Simulation summary

crystal; symmetry; functional; resistivity times mean free path along worst axis [×10⁻¹⁶ Ω m²]
Sn4RuSc; I4/mcm; DFT (r2SCAN); 32.5
Sc5CoCu4; P4/mmm; DFT (r2SCAN); 32.6
Al8Cu4YSi; I4/mmm; DFT (r2SCAN); 33.3
Ru2Ba2Ge2C; C2/m; DFT (r2SCAN); 56.3